Calculated properties

PET-OMat-S (machine-learned potential) run on CrIr in #123 finished: heat of formation = -0.19 eV/atom
SOGGA run on Ca2MgGeN in #123 finished: heat of formation = -0.70 eV/atom
r2SCAN meta-GGA run on Cu2SiSe3 in #9 finished: heat of formation = -0.36 eV/atom
GGA-PBEsol run on CdZn7 in #225 finished: heat of formation = 0.07 eV/atom
PET-OMAD-S (machine-learned potential) run on Zn5Te2SSe2 in #1, P1 order with 50% unlike pairs finished: heat of formation = -0.57 eV/atom
HSE06 hybrid DFT run on Ag4SnSb in P4mm finished: heat of formation = 0.03 eV/atom
HSE06 hybrid DFT run on Li2InAlSSe3 in P1 finished: heat of formation = -1.15 eV/atom
OFR2 run on VCu3 in #123 (remark: doubtful: it includes the strain energy of another functional's geometry) finished: heat of formation = 0.06 eV/atom
MACE-MPA-0 (machine-learned potential) run on Ca2RuAuO6 in #146 finished: heat of formation = -1.64 eV/atom
GGA-PBEsol run on Ba2Pd2SeS3 in #5 finished: heat of formation = -1.26 eV/atom
r2SCAN meta-GGA run on Cd7S2Se2Te3 in #160 finished: heat of formation = -0.65 eV/atom
BLYP run on BaSr3Ti4O12 in #38 (remark: doubtful: it includes the strain energy of another functional's geometry) finished: heat of formation = -3.34 eV/atom
DFT-LDA run on Zn6STe5 in #156 finished: heat of formation = -0.44 eV/atom
GGA-PBEsol run on Sc2Bi4O9 in #12 finished: heat of formation = -1.93 eV/atom
r2SCAN meta-GGA run on Ca2NF in Fd-3m finished: heat of formation = -2.28 eV/atom
r2SCAN meta-GGA run on BaFeSO6 in #149 finished: heat of formation = -1.74 eV/atom
PET-OMat-S (machine-learned potential) run on Sc2NiPd in #123 finished: heat of formation = -0.69 eV/atom
GGA-PBEsol run on Sr4V3O10 in #139 (remark: not the ground state; doubtful) finished: heat of formation = -2.90 eV/atom
N12 run on Sr2Pt4AgAs3 in #115 finished: heat of formation = -0.59 eV/atom
HSE06 hybrid DFT run on YHfZr6Cu4 in #107 finished: heat of formation = -0.10 eV/atom
GGA-PBEsol run on Sr2VInAl2S8 in P-42m finished: heat of formation = -1.27 eV/atom
PBEsol+D3 run on CaZnAs in #12 finished: heat of formation = -0.78 eV/atom
GGA-PBEsol run on Pt2Ni2CuRu3 in #107 finished: heat of formation = 0.12 eV/atom
DFT-LDA run on Sr2AsF in #166 (remark: doubtful: it includes the strain energy of another functional's geometry) finished: heat of formation = -2.07 eV/atom
GGA-PBEsol run on IrNi4 in I4/mmm finished: heat of formation = 0.06 eV/atom
HSE06 hybrid DFT run on Pd5CdSb in #123 (remark: doubtful: it includes the strain energy of another functional's geometry) finished: heat of formation = -0.56 eV/atom
GGA-PBEsol run on Hf3TiC2S2 in P-3m1, P-3m1 order with 20% unlike pairs finished: heat of formation = -1.42 eV/atom
r²SCAN+D3(BJ) run on HfZrTaSe6 in R3 finished: heat of formation = -1.32 eV/atom
rVV10 run on C7H3F2Sb in #11 finished: heat of formation = -0.18 eV/atom
HSE06 hybrid DFT run on Mn4Co3Ni in #123 (remark: doubtful: it includes the strain energy of another functional's geometry) finished: heat of formation = -0.01 eV/atom
r2SCAN meta-GGA run on Pb2MnZnO2SeS in #156 finished: heat of formation = -1.11 eV/atom
DFT-LDA run on ZnSnS3 in #148 (remark: doubtful: it includes the strain energy of another functional's geometry) finished: heat of formation = -0.57 eV/atom